Computed values

Formula  Case  Functional  Remark  Average ionization potential of the two surfaces [eV]  EA (average of both surfaces) [eV]  Computed E_g (counting any surface states) [eV]
unsupported 6-cation-layer HfO2 (010) slab cleaved from the monoclinic P21/c phase  with 1 × (O replaced by 2 Cl) on each face per 26 Å² cell  r2SCAN+rVV10  not checked against measurements; the k-mesh can miss a band edge  8.28  3.95  4.3